Task: estimate the r2SCAN result for griceite (lithium fluoride) (+0.5% (001) biaxial strain).
Answer: energy relative to the unstrained cell -0.008 meV/atom and mean in-plane stress, positive in tension 0.745 GPa